Calculated properties

* In-Ga-Zn oxide (amorphous, 1:4:1 metal atomic ratio), O atom (neighbours Ga at 1.82 Å (which has 4 O), Zn at 1.93 Å (3 O), In at 2.11 Å (6 O)), sample 4, generated by quenching, no defect introduced: r2SCAN (remark: not checked against measurements; a learned potential made the glass) initial-state O 1s binding-energy shift (relative to its element's mean in the defect-free film) -0.58 eV
* amorphous InGaZnO4, O atom (bonded to 1 In, 2 Ga and 1 Zn; 2.58 Å from the defect) at an O vacancy with one H 2.6 Å away (charge -1; as H on metal; the missing O was bonded to 1 In, 1 Ga and 1 Zn; the metals nearest to the vacant site are In at 1.5 Å, Ga at 1.6 Å, Ga at 2.6 Å, Ga at 3.5 Å and Ga at 3.6 Å): r2SCAN (remark: not checked against measurements; a learned potential made the glass; the structure isn't a minimum in HSE06; metals trap two of the electrons, and in HSE06 such forms are almost never as stable as charge +1; without the cell's charged background, about 0.2 eV higher per unit of positive charge; with the core hole its sign may differ) initial-state O 1s binding-energy shift (relative to its element's mean in the defect-free film) -0.28 eV, initial-state O 1s binding-energy shift (relative to the same atom without the defect) -0.21 eV
* In-Zn-O in the amorphous phase (In:Zn at. ratio 1:5), O atom (bonded to 2 In and 2 Zn; 2.45 Å from the defect) at an O vacancy (charge +2; the missing O was bonded to 1 In and 3 Zn; nearest metals Zn at 2.2 Å, In at 2.3 Å, Zn at 2.3 Å, Zn at 2.5 Å and Zn at 3.3 Å): r2SCAN (remark: not checked against measurements; a learned potential made the glass; without the cell's charged background, about 0.2 eV higher per unit of positive charge; with the core hole its sign may differ) initial-state O 1s binding-energy shift (relative to its element's mean in the defect-free film) 0.08 eV, initial-state O 1s binding-energy shift (relative to the same atom without the defect) 0.31 eV
* amorphous In-Ga-Zn oxide (In:Ga:Zn = 4:1:1), O atom (bonded to 3 In and 1 Zn; 3.56 Å from the defect) at interstitial H (charge +1; as a hydroxyl; nearest metals Ga at 2.7 Å, In at 2.7 Å, In at 2.8 Å, In at 2.9 Å and In at 3.0 Å): r2SCAN (remark: not checked against measurements; a learned potential made the glass; includes a lasting rearrangement of the glass; without the cell's charged background, about 0.2 eV higher per unit of positive charge; with the core hole its sign may differ) initial-state O 1s binding-energy shift (relative to its element's mean in the defect-free film) 0.72 eV, initial-state O 1s binding-energy shift (relative to the same atom without the defect) 0.31 eV
* In-Ga-Zn oxide (amorphous, 2:1:3 metal atomic ratio), O atom (bonded to 1 In, 1 Ga and 2 Zn; 3.22 Å from the defect) at an O vacancy (charge 0; the missing O was bonded to 2 In and 1 Zn; nearest metals Zn at 1.3 Å, In at 2.1 Å, In at 2.2 Å, Ga at 2.9 Å and Ga at 3.0 Å): r2SCAN (remark: not checked against measurements; a learned potential made the glass; with the core hole its sign may differ) initial-state O 1s binding-energy shift (relative to its element's mean in the defect-free film) -0.07 eV, initial-state O 1s binding-energy shift (relative to the same atom without the defect) -0.16 eV
* In-Ga-Zn oxide (amorphous, 1:2:1 metal atomic ratio), O atom (bonded to 3 In and 1 Zn; 3.49 Å from the defect) at interstitial H (charge -1; as a hydroxyl; nearest metals Ga at 2.5 Å, In at 2.7 Å, In at 3.0 Å, Ga at 3.1 Å and Zn at 3.1 Å): r2SCAN (remark: not checked against measurements; a learned potential made the glass; it may ionize in a larger cell; metals trap two of the electrons, and in HSE06 such forms are almost never as stable as charge +1; without the cell's charged background, about 0.2 eV higher per unit of positive charge; with the core hole its sign may differ) initial-state O 1s binding-energy shift (relative to its element's mean in the defect-free film) 0.23 eV, initial-state O 1s binding-energy shift (relative to the same atom without the defect) -0.06 eV
* In-Ga-O in the amorphous phase (In:Ga at. ratio 1:2), O atom (bonded to 1 In and 3 Ga; 3.97 Å from the defect) at interstitial H (charge -1; as a hydroxyl; nearest metals Ga at 2.5 Å, Ga at 2.5 Å, Ga at 2.5 Å, Ga at 2.6 Å and In at 2.8 Å): r2SCAN (remark: not checked against measurements; a learned potential made the glass; metals trap two of the electrons, and in HSE06 such forms are almost never as stable as charge +1; includes a lasting rearrangement of the glass; without the cell's charged background, about 0.2 eV higher per unit of positive charge; with the core hole its sign may differ) initial-state O 1s binding-energy shift (relative to its element's mean in the defect-free film) 0.62 eV, initial-state O 1s binding-energy shift (relative to the same atom without the defect) 0.40 eV
* In-Ga-Zn oxide (amorphous, 3:1:2 metal atomic ratio), O atom (bonded to 3 In and 1 Zn; 3.66 Å from the defect) at interstitial H (charge +1; as a hydroxyl; nearest metals In at 2.5 Å, Ga at 2.5 Å, In at 2.6 Å, In at 2.7 Å and Zn at 2.8 Å): r2SCAN (remark: not checked against measurements; a learned potential made the glass; without the cell's charged background, about 0.2 eV higher per unit of positive charge; with the core hole its sign may differ) initial-state O 1s binding-energy shift (relative to its element's mean in the defect-free film) -0.25 eV, initial-state O 1s binding-energy shift (relative to the same atom without the defect) 0.04 eV
* In-Ga-O in the amorphous phase (In:Ga at. ratio 1:1), O atom (bonded to 3 In and 1 Ga; 3.97 Å from the defect) at an O vacancy (charge +2; the missing O was bonded to 2 In and 1 Ga; nearest metals In at 2.1 Å, In at 2.7 Å, Ga at 3.0 Å, Ga at 3.0 Å and Ga at 3.2 Å): r2SCAN (remark: not checked against measurements; a learned potential made the glass; includes a lasting rearrangement of the glass; without the cell's charged background, about 0.2 eV higher per unit of positive charge; with the core hole its sign may differ) initial-state O 1s binding-energy shift (relative to its element's mean in the defect-free film) 0.17 eV, initial-state O 1s binding-energy shift (relative to the same atom without the defect) -0.10 eV
* amorphous Ga-Zn oxide (Ga:Zn = 1:1), O atom (bonded to 2 Ga and 1 Zn; 2.55 Å from the defect) at interstitial H (charge +1; as a hydroxyl; nearest metals Zn at 2.3 Å, Zn at 2.4 Å, Zn at 2.4 Å, Zn at 2.6 Å and Ga at 3.6 Å): r2SCAN (remark: not checked against measurements; a learned potential made the glass; without the cell's charged background, about 0.2 eV higher per unit of positive charge; with the core hole its sign may differ) initial-state O 1s binding-energy shift (relative to its element's mean in the defect-free film) 0.15 eV, initial-state O 1s binding-energy shift (relative to the same atom without the defect) 0.08 eV
* In-Ga-Zn oxide (amorphous, 1:1:2 metal atomic ratio), O atom (bonded to 4 Zn; 2.94 Å from the defect) at an O vacancy (charge +2; the missing O was bonded to 1 Ga and 3 Zn; nearest metals Zn at 2.1 Å, Zn at 2.3 Å, Ga at 2.9 Å, Zn at 2.9 Å and Zn at 3.4 Å): r2SCAN (remark: not checked against measurements; a learned potential made the glass; without the cell's charged background, about 0.2 eV higher per unit of positive charge; with the core hole its sign may differ) initial-state O 1s binding-energy shift (relative to its element's mean in the defect-free film) 0.27 eV, initial-state O 1s binding-energy shift (relative to the same atom without the defect) 0.01 eV
* In-Ga-O in the amorphous phase (In:Ga at. ratio 1:5), O atom (bonded to 1 In and 2 Ga; 3.92 Å from the defect) at an O vacancy (charge 0; the missing O was bonded to 3 Ga; nearest metals Ga at 1.5 Å, Ga at 1.5 Å, Ga at 3.4 Å, Ga at 3.7 Å and Ga at 3.7 Å): r2SCAN (remark: not checked against measurements; a learned potential made the glass; includes a lasting rearrangement of the glass; with the core hole its sign may differ) initial-state O 1s binding-energy shift (relative to its element's mean in the defect-free film) 0.28 eV, initial-state O 1s binding-energy shift (relative to the same atom without the defect) 0.07 eV
* In-Ga-Zn oxide (amorphous, 2:3:1 metal atomic ratio), O atom (bonded to 2 In, 1 Ga and 1 Zn; to 2 In and 1 Ga without the defect; 3.08 Å from the defect) at interstitial H (charge -1; as a hydroxyl; nearest metals Ga at 2.4 Å, Ga at 2.5 Å, In at 2.6 Å, Ga at 2.7 Å and In at 2.9 Å): r2SCAN (remark: not checked against measurements; a learned potential made the glass; it may ionize in a larger cell; metals trap two of the electrons, and in HSE06 such forms are almost never as stable as charge +1; without the cell's charged background, about 0.2 eV higher per unit of positive charge; with the core hole its sign may differ) initial-state O 1s binding-energy shift (relative to its element's mean in the defect-free film) -0.69 eV, initial-state O 1s binding-energy shift (relative to the same atom without the defect) -0.50 eV
* Ga-Zn-O in the amorphous phase (Ga:Zn at. ratio 1:2), O atom (bonded to 2 Ga and 1 Zn; 2.78 Å from the defect) at an O vacancy (charge 0; the missing O was bonded to 1 Ga and 3 Zn; nearest metals Zn at 1.7 Å, Zn at 1.8 Å, Zn at 1.9 Å, Ga at 3.0 Å and Zn at 3.2 Å): r2SCAN (remark: not checked against measurements; a learned potential made the glass; includes a lasting rearrangement of the glass; with the core hole its sign may differ) initial-state O 1s binding-energy shift (relative to its element's mean in the defect-free film) -0.23 eV, initial-state O 1s binding-energy shift (relative to the same atom without the defect) -0.02 eV
* In-Zn-O in the amorphous phase (In:Zn at. ratio 2:1), O atom (bonded to 1 In and 3 Zn; 3.51 Å from the defect) at an O vacancy (charge +2; the missing O was bonded to 2 In and 2 Zn; nearest metals Zn at 2.1 Å, In at 2.4 Å, Zn at 2.5 Å, In at 2.7 Å and In at 3.2 Å): r2SCAN (remark: not checked against measurements; a learned potential made the glass; without the cell's charged background, about 0.2 eV higher per unit of positive charge; with the core hole its sign may differ) initial-state O 1s binding-energy shift (relative to its element's mean in the defect-free film) 0.11 eV, initial-state O 1s binding-energy shift (relative to the same atom without the defect) 0.10 eV
* In-Ga-Zn oxide (amorphous, 1:3:6 metal atomic ratio), O atom (bonded to 3 Zn; 2.93 Å from the defect) at an O vacancy holding one H (charge +1; as H on metal; the missing O was bonded to 4 Zn; nearest metals Zn at 2.0 Å, Zn at 2.0 Å, Zn at 2.9 Å, Zn at 2.9 Å and Zn at 3.3 Å): r2SCAN (remark: not checked against measurements; a learned potential made the glass; without the cell's charged background, about 0.2 eV higher per unit of positive charge; with the core hole its sign may differ) initial-state O 1s binding-energy shift (relative to its element's mean in the defect-free film) -0.36 eV, initial-state O 1s binding-energy shift (relative to the same atom without the defect) 0.11 eV